At the PBEsol on HSE06 geometries level, interstitial C next to interstitial H in diamond cubic Si (Fd-3m) (charge 0, spin 1/2, about C1 symmetry, nucleus: Si with 4 Si at 2.36 to 2.43 Å, 5.69 Å from the atom with the most spin) shows a ∫(ρ↑ − ρ↓) dV over the atom's Voronoi cell of 0.040 electrons.